beta-gallium sesquioxide (space group No. 12), Fe_Ga-Ge_Ga pair, most favourable atomic arrangement for each defect charge by HSE (remark: the supercell may bias an open shell's anisotropy; not checked against measurements) → ΔE^f (q = 0, hydrostatic, ΔV/V0 = -1.5%) 64 meV, ΔE^f (q = 0, hydrostatic, ΔV/V0 = +1.5%) -66 meV, E_form(ε_biax = -2%) − E_form(ε_biax = 0), (001) plane, q = 0 136 meV, E_form(ε_biax = +2%) − E_form(ε_biax = 0), (001) plane, q = 0 -160 meV, strain-induced shift in formation energy for charge state q = 0, uniaxial stress along [100], ε = -1% 17 meV, strain-induced shift in formation energy for charge state q = 0, uniaxial stress along [100], ε = +1% -18 meV
gallium monophosphide, O_P-H_i pair, charge +1, spin 1/2, about Cs symmetry, nucleus: P with 4 Ga at 2.34 to 2.36 Å, 2.34 Å from the atom with the most spin by HSE (remark: this charge is never the stable one; the isotropic part lacks core polarization) → isotropic ³¹P hyperfine coupling constant 44.5 MHz, ³¹P anisotropic hyperfine coupling constant b (A∥ = a + 2b) 12.6 MHz
cubic Y2O3 (space group Ia-3), Fe on Y's site, charge +2, spin 3/2, on the Y site with 6 O at a mean 2.28 Å, about S6 symmetry, nucleus: Fe with 6 O at 1.94 Å, part of the defect and with the most spin by PBEsol on HSE06 geometries (remark: transition-metal guests' couplings missed their lab check; the orbital term is left out, and may be large) → isotropic ⁵⁷Fe hyperfine coupling constant A_iso -14.1 MHz, iron-57 axial hyperfine constant (A∥ − A_iso)/2 0.45 MHz
sinoite (disilicon dinitride oxide), Ni_Si center, overall spin moment 5 μB when the defect charge is +1, 4 μB when it is 0 by HSE (remark: the spin is unsure; such values missed their lab check) → reorganization energy in charge state +1, from the optimized geometry of charge state 0 0.69 eV, dimensionless Huang–Rhys coupling constant S for the defect relaxing in charge state +1 from its charge 0 geometry 12, effective phonon frequency ħΩ for charge state +1 in the +1/0 configuration coordinate diagram 44 meV, reorganization energy in charge state 0, from the optimized geometry of charge state +1 0.78 eV, dimensionless Huang–Rhys coupling constant S for the defect relaxing in charge state 0 from its charge +1 geometry 13, effective phonon frequency ħΩ for charge state 0 in the +1/0 configuration coordinate diagram 50 meV
quartz (silicon(IV) oxide) (space group No. 154), Hf_Si-Sn_Si pair, charge +1, spin 1/2, about C1 symmetry, nucleus: Sn with 4 O at 1.90 to 2.01 Å, part of the defect, 2.01 Å from the atom with the most spin by r²SCAN on HSE06 geometries (remark: the isotropic part lacks core polarization) → ¹¹⁹Sn isotropic hyperfine parameter 428 MHz, anisotropic part (A∥ − a)/2 of the ¹¹⁹Sn hyperfine interaction 12.4 MHz
CoAl (space group Pm-3m), in shear on (123) along [11-1], other stresses relaxed by r²SCAN (remark: run without spin, though a magnetic state lies lower at the highest stress) → volumetric strain at a shear strain of 21% 2.5 %, volumetric strain at a shear strain of 24.5% 3.2 %, volumetric strain at a shear strain of 26.2% 3.6 %, volumetric strain at a shear strain of 28% 3.9 %
RuTi (space group Pm-3m), N migration by the interstitial mechanism by RPBE + harmonic transition-state theory on rescaled r²SCAN geometries and vibrations (remark: not checked against measurements) → log₁₀[D(100 °C)/(m² s⁻¹)] -31.0, log₁₀[D(400 °C)/(m² s⁻¹)] -20.0, log₁₀[D(800 °C)/(m² s⁻¹)] -15.0, activation energy for diffusion from the Arrhenius slope at 400 °C 1.81 eV, log10 of the diffusion pre-exponential factor D0 (m²/s) at 400 °C -6.5
reaction 1/2 ZrSi2(s) + SiH2Cl2(g) → 2 Si(s) + 1/2 ZrCl4(g) + H2(g) by optB88-vdW//rev-vdW-DF2 (remark: this method missed its lab check, putting depositions too far uphill) → electronic energy change of the reaction, ΔE -0.57 eV, reaction free energy ΔG(T = 200 °C, pi = 1 bar for each gas) -0.82 eV, reaction free energy ΔG(T = 300 °C, pi = 1 bar for each gas) -0.86 eV, reaction free energy ΔG(T = 400 °C, pi = 1 bar for each gas) -0.91 eV